| Formula | Symmetry | System | Method | Result |
|---|---|---|---|---|
| Li2H6SeSO10 | P1 | - | rev-vdW-DF2 | calculated minimum direct band gap 4.056 eV |
| cesium vanadium lead chloride (Cs2VPbCl6) | Fm-3m | - | HSE | largest single-site spin moment (m_max) 2.642 μ_B |
| La-Hf-Pt compound LaHfPt2 | Amm2 | - | SCAN | near-Fermi-level density of states (DOS, window half-width ≈ 0.2 eV) 0.563 states/eV per atom; average Fermi velocity 4.790 10⁵ m/s |
| ZrCl4 | P2/c | +1.2% biaxial strain in the (010) plane | r2SCAN+rVV10 | calculated bandgap energy 3.97 eV |